Within PBEsol, HgZnSSe in P3m1, No. 156 (+0.8% biaxial strain in the (0001) plane) is found to have a lowest optical phonon at the zone centre (negative if imaginary) of 17.83 cm⁻¹.
Within PBEsol, InAlO3 in P63/mmc (+0.5% uniaxial strain along [0001]) is found to have a lowest optical phonon at the zone centre (negative if imaginary) of 90.47 cm⁻¹, a mean electronic relative permittivity of 3.959, a long-wavelength refractive index (mean over directions) of 1.990 and a birefringence (extraordinary less ordinary index) of -0.050.
Within LDA, BaLaZr2O6 in Fm-3m, No. 225 is found to have a lowest optical phonon at the zone centre (negative if imaginary) of -184.0 cm⁻¹.
InGaAl2P4 in R3m, No. 160 was studied in GFN1-xTB (tight binding), where its lowest optical phonon at the zone centre (negative if imaginary) equals 42.94 cm⁻¹.
A two-dimensional structure of TlBr was studied in PBEsol, where its lowest optical phonon at the zone centre (negative if imaginary) equals 22.68 cm⁻¹.
WVC2 in Pmm2 was studied in PET-MAD-S 1.6 (machine-learned potential), where its lowest optical phonon at the zone centre (negative if imaginary) equals 227.4 cm⁻¹.
Within r²SCAN, ordered Hf0.5Zr0.5O2 in P-4m2, No. 115 (+4.5% shear strain between [001] and [110]) is found to have a lowest optical phonon at the zone centre (negative if imaginary) of 93.22 cm⁻¹.
Within PET-OMAD-S (machine-learned potential), NbN in I41md, No. 109 is found to have a lowest optical phonon at the zone centre (negative if imaginary) of 187.8 cm⁻¹.
Within LDA, SnPbTe2 in P4/nmm, No. 129 is found to have a lowest optical phonon at the zone centre (negative if imaginary) of -36.01 cm⁻¹.
Within PBEsol, cubic CaF2 is found to have a lowest optical phonon at the zone centre (negative if imaginary) of 251.0 cm⁻¹, a mean electronic relative permittivity of 2.318, a long-wavelength refractive index (mean over directions) of 1.522 and a birefringence (extraordinary less ordinary index) of 0.000. When it is measured, the electronic permittivity is 2.05 and the refractive index is 1.42 (approximate, infrared). When CaF2 (Fm-3m) is measured, the size of the birefringence is 0.0025 (evaporated film, from columnar microstructure, optic axis normal to film).
Within LDA, Hg3Se2Te in P3m1 is found to have a lowest optical phonon at the zone centre (negative if imaginary) of 18.28 cm⁻¹.
Within PBE+D3(BJ), PbSiO3 in Cmcm, No. 63 is found to have a lowest optical phonon at the zone centre (negative if imaginary) of 47.95 cm⁻¹.